Computed values

aqueous [CrO2(OH)2], tetrahedral, singlet; ωB97M-V/SMD//B3LYP-D4 with 12 explicit outer waters (remark: a species often fell apart among outer waters); average total IAO charge on the outer-sphere water molecules: 0.17 e
aqueous [Pt(OH)3(H2O)3]⁺, octahedral, singlet; ωB97M-V/SMD//B3LYP-D4 with 12 explicit outer waters; average total IAO charge on the outer-sphere water molecules: 0.35 e
C2H5O2(1−) (solvent: water), singlet, protonated at alcohol O; ligand, in any protonation state: ethylene glycol; ωB97M-V/SMD//B3LYP-D4 with 12 explicit outer waters; average total IAO charge on the outer-sphere water molecules: -0.48 e
[Cd(OH)3(H2O)2]- (solvent: water), trigonal bipyramidal, spin multiplicity 1; ωB97M-V/SMD//B3LYP-D4 with 12 explicit outer waters; average total IAO charge on the outer-sphere water molecules: -0.46 e
aqueous [Pd(OH)4]²⁻, square planar, singlet; ωB97M-V/SMD//B3LYP-D4 with 12 explicit outer waters; average total IAO charge on the outer-sphere water molecules: -0.80 e
H4SiO4 in an aqueous medium, singlet, protonated at O ×4; ligand, in any protonation state: silicate; ωB97M-V/SMD//B3LYP-D4 with 12 explicit outer waters; average total IAO charge on the outer-sphere water molecules: 0.13 e
aqueous [B(OH)4]⁻, tetrahedral, singlet; ωB97M-V/SMD//B3LYP-D4 with 12 explicit outer waters; average total IAO charge on the outer-sphere water molecules: -0.36 e
C3H7NO2 in an aqueous medium, singlet, protonated at amine N; ligand, in any protonation state: L-alaninate; ωB97M-V/SMD//B3LYP-D4 with 12 explicit outer waters; average total IAO charge on the outer-sphere water molecules: -0.14 e
aqueous C7H5O3⁻, singlet, protonated at phenolic O; ligand, in any protonation state: salicylate; ωB97M-V/SMD//B3LYP-D4 with 12 explicit outer waters; average total IAO charge on the outer-sphere water molecules: -0.29 e
[Ga(H2O)6]³⁺ dissolved in water, octahedral coordination, spin singlet; ωB97M-V/SMD//B3LYP-D4 with 12 explicit outer waters; average total IAO charge on the outer-sphere water molecules: 1.04 e
aqueous [Ta(OH)4(H2O)2]⁺ ion, octahedral coordination, spin singlet; ωB97M-V/SMD//B3LYP-D4 with 12 explicit outer waters; average total IAO charge on the outer-sphere water molecules: 0.45 e
aqueous P2O7⁴⁻, singlet; ligand, in any protonation state: pyrophosphate; ωB97M-V/SMD//B3LYP-D4 with 12 explicit outer waters; average total IAO charge on the outer-sphere water molecules: -1.11 e
[Pb(OH)3]- (solvent: water), three-coordinate pyramidal, singlet; ωB97M-V/SMD//B3LYP-D4 with 12 explicit outer waters; average total IAO charge on the outer-sphere water molecules: -0.55 e
[Au(H2O)4]³⁺ dissolved in water, square planar, S = 0; ωB97M-V/SMD//B3LYP-D4 with 12 explicit outer waters; average total IAO charge on the outer-sphere water molecules: 1.12 e
[Zn(OH)3(H2O)]- (solvent: water), four-coordinate tetrahedral, total spin 0; ωB97M-V/SMD//B3LYP-D4 with 12 explicit outer waters; average total IAO charge on the outer-sphere water molecules: -0.45 e
aqueous C2H5NO2, singlet, protonated at amine N; ligand, in any protonation state: glycinate; ωB97M-V/SMD//B3LYP-D4 with 12 explicit outer waters; average total IAO charge on the outer-sphere water molecules: -0.10 e
C4H13N3 in an aqueous medium, singlet; ligand, in any protonation state: diethylenetriamine; ωB97M-V/SMD//B3LYP-D4 with 12 explicit outer waters; average total IAO charge on the outer-sphere water molecules: -0.35 e
C2H7O7P2(1−) (solvent: water), singlet, closed by a hydrogen bond from an acidic OH to another of its oxygens, protonated at alcohol O and phosphoryl O ×3; ligand, in any protonation state: 1-hydroxyethane-1,1-diphosphonate; ωB97M-V/SMD//B3LYP-D4 with 12 explicit outer waters; average total IAO charge on the outer-sphere water molecules: -0.16 e
aqueous [Ce(H2O)8]³⁺, square antiprismatic, doublet; ωB97M-V/SMD//B3LYP-D4 with 12 explicit outer waters; average total IAO charge on the outer-sphere water molecules: 0.74 e
aqueous C3H3O4⁻, singlet, closed by a hydrogen bond from an acidic OH to another of its oxygens, protonated at carboxyl O; ligand, in any protonation state: malonate; ωB97M-V/SMD//B3LYP-D4 with 12 explicit outer waters (remark: a structure keeps a stray imaginary mode); average total IAO charge on the outer-sphere water molecules: -0.34 e
aqueous [Pt(OH)3(H2O)]⁻, square planar, singlet; ωB97M-V/SMD//B3LYP-D4 with 12 explicit outer waters; average total IAO charge on the outer-sphere water molecules: -0.36 e
[Zr(OH)2(H2O)6]2+ in water, eight-coordinate dodecahedral, singlet spin state; ωB97M-V/SMD//B3LYP-D4 with 12 explicit outer waters; average total IAO charge on the outer-sphere water molecules: 0.57 e
aqueous [Hg(OH)(H2O)3]⁺ ion, disphenoidal, singlet; ωB97M-V/SMD//B3LYP-D4 with 12 explicit outer waters; average total IAO charge on the outer-sphere water molecules: 0.28 e
C3H6NO3(1−) (solvent: water), singlet, protonated at alcohol O; ligand, in any protonation state: L-serinate; ωB97M-V/SMD//B3LYP-D4 with 12 explicit outer waters; average total IAO charge on the outer-sphere water molecules: -0.43 e
[TiO(OH)4]²⁻(aq), square pyramidal, singlet; ωB97M-V/SMD//B3LYP-D4 with 12 explicit outer waters; average total IAO charge on the outer-sphere water molecules: -0.72 e
C10H9N2⁺ in aqueous solution, singlet, protonated at ring N; ligand, in any protonation state: 2,2′-bipyridine; ωB97M-V/SMD//B3LYP-D4 with 12 explicit outer waters (remark: a structure keeps a stray imaginary mode); average total IAO charge on the outer-sphere water molecules: 0.01 e
aqueous [Mo(OH)(H2O)5]²⁺, octahedral, quartet; ωB97M-V/SMD//B3LYP-D4 with 12 explicit outer waters; average total IAO charge on the outer-sphere water molecules: 0.60 e
SO3 dianion in water, singlet; ligand, in any protonation state: sulfite; ωB97M-V/SMD//B3LYP-D4 with 12 explicit outer waters; average total IAO charge on the outer-sphere water molecules: -0.71 e
C3H4NS⁺ in aqueous solution, singlet; ligand, in any protonation state: thiazole; ωB97M-V/SMD//B3LYP-D4 with 12 explicit outer waters; average total IAO charge on the outer-sphere water molecules: 0.12 e
[Y(H2O)8]³⁺ dissolved in water, square-antiprismatic geometry, singlet state; ωB97M-V/SMD//B3LYP-D4 with 12 explicit outer waters; average total IAO charge on the outer-sphere water molecules: 0.77 e
aqueous C10H14N2O8²⁻, singlet, protonated at amine N ×2; ligand, in any protonation state: ethylenediaminetetraacetate; ωB97M-V/SMD//B3LYP-D4 with 12 explicit outer waters; average total IAO charge on the outer-sphere water molecules: -0.78 e
aqueous [Rh(H2O)6]³⁺, octahedral, singlet; ωB97M-V/SMD//B3LYP-D4 with 12 explicit outer waters; average total IAO charge on the outer-sphere water molecules: 1.00 e